First-principles data

| crystal | symmetry | system | method | result |
|---|---|---|---|---|
| UNpZr2N4 | P2/m | - | r²SCAN | DOS at the Fermi level (SOC included) 0.44 per eV per atom |
| GeRu₃V₂ | Cmmm | 99Ru Mössbauer parameters | r²SCAN | average Mössbauer isomer shift (IS) referenced to ruthenium metal -0.21 mm/s |
| Bi₂GeLa₆Te₃ | C2/m | - | r2SCAN+rVV10 | bare plasma frequency ωpl 3.12 eV; root-mean-square Fermi velocity 5.89 ×10⁵ m/s; figure of merit ρ0λ 30.6 ×10⁻¹⁶ Ω m²; min. plasma freq. 3.04 eV; maximum Drude plasma frequency 3.19 eV; figure of merit ρλ along the optimal transport axis 28.9 ×10⁻¹⁶ Ω m² |
| Co₃Y₂ | Immm | - | r²SCAN | partial DOS of Y 4d states at EF per eV and Y atom 0.42; partial DOS of Co 3d states at EF per eV and Co atom 0.44 |
| AlAuPdPt | P4mm | - | r²SCAN | ρλ product along the least favorable axis 12.1 ×10⁻¹⁶ Ω m² |
| CoO₆RhTe | P3̄1c | - | r2SCAN+U | net spin moment 0.44 μB per atom |
| C5H6NO7V3 | P21 | - | r2SCAN+rVV10 | avg. Bader vol. (N) 13.7 Å^3; avg. Bader vol. (H) 5.3 Å^3; avg. Bader vol. (V) 7.9 Å^3; avg. Bader vol. (C) 11.1 Å^3; avg. Bader vol. (O) 16.7 Å^3 |
| Li2AgLaBr6 | R3 | - | r2SCAN+rVV10 | ab-plane hole mass 3.3 m₀; mh* (∥ c) 2.1 m₀ |
| C₆H₁₂K₂MnN₈O₁₆ | P1̄ | - | r2SCAN+U+rVV10 | compression modulus 29 GPa |
| PScTi₂ | Cmcm | - | r²SCAN | reflectivity (450 nm) 44 %; reflectivity (550 nm) 45 %; reflectivity (633 nm) 51 %; reflectivity (650 nm) 51 % |
| Al₄NiPdSr₂ | Amm2 | - | r²SCAN | bare plasma frequency ωpl 3.93 eV; root-mean-square Fermi velocity 5.40 ×10⁵ m/s; figure of merit ρ0λ 18.6 ×10⁻¹⁶ Ω m²; min. plasma freq. 3.30 eV; maximum Drude plasma frequency 4.37 eV; figure of merit ρλ along the optimal transport axis 15.9 ×10⁻¹⁶ Ω m² |
| AgGaZn₁₄ | Amm2 | - | r²SCAN | principal component of the electric field gradient at the silver site 6.99 ×10²¹ V/m²; (Vxx − Vyy)/Vzz at the Ag site 0.14; principal component of the electric field gradient at the gallium site 10.2 ×10²¹ V/m²; (Vxx − Vyy)/Vzz at the Ga site 0.20; modulus of the gallium nuclear quadrupole coupling e²Qq/h 42.1 MHz; highest nuclear quadrupole resonance frequency of gallium 21.2 MHz |
| CuOSbSe | Aem2 | - | r²SCAN | ΔE(VB1–VB2) 0.62 eV |
| C14H14IMnO6 | P21 | - | r2SCAN+rVV10 | formation energy per atom -0.31 eV atom⁻¹ |
| Ir₂Mg₂Zn₃ | C2/m | - | r²SCAN | Ir–Zn nearest-neighbor distance 2.58 Å; Zn–Zn nearest-neighbor distance 2.58 Å; Mg–Ir nearest-neighbor distance 2.73 Å |
| TaRh4Al5 | P4/mmm | - | r²SCAN | formation energy per atom -0.98 eV atom⁻¹ |